crystal & case & functional & remark & NQCC C_Q for ¹⁷O [MHz] & asymmetry η$_Q$ of the quadrupole coupling tensor \\
\hline
amorphous InGaZnO$_4$ & O atom (bonded to 2 In and 1 Ga at 1.85 to 2.19 Å) (the higher in coupling of 2 such), defect-free, quenched sample 1 & r2SCAN & such values missed their lab check; a learned potential made the glass & 5.10 & 0.28 \\